1. Lu2WO6 (P212121), interstitial Lu: r2SCAN with HSE06 band edges (remark: further charges may be stable) (+3/+2) charge transition level below the CBM 1.16 eV, (+2/+1) charge transition level below the CBM 0.82 eV
2. K2NiF4-type calcium orthogermanate, Ca_i: r2SCAN with HSE06 band edges (remark: further charges may be stable) (+2/0) charge transition level below the CBM 0.10 eV
3. monoclinic hafnium oxide, Si_Hf: r2SCAN with HSE06 band edges (remark: further charges may be stable) (−1/−2) charge transition level below the CBM 0.69 eV